DFT results

Formula; Symmetry; Case; Theory; Result
ordered Mg₀.₂₅Zn₀.₇₅Se; No. 215; Bi_{Mg}, ordered alloy; DD-RSH-CAM; "nearest-neighbour distance dNN of Bi (neighbour: Se), charge +1 2.78 Å; displacement of Bi from the lattice site in charge state +1 0.00 Å; nearest-neighbour distance dNN of Bi (neighbour: Se), charge 0 2.78 Å; displacement of Bi from the lattice site in charge state 0 0.70 Å; nearest-neighbour distance dNN of Bi (neighbour: Zn), charge -1 2.72 Å; displacement of Bi from the lattice site in charge state -1 0.73 Å"
MgZnSe2; P-4m2; Bi on Mg's site, an ordered alloy; r2SCAN+rVV10; "nearest-neighbour distance dNN of Bi (neighbour: Se), charge 0 2.78 Å; displacement of Bi from the lattice site in charge state 0 0.67 Å"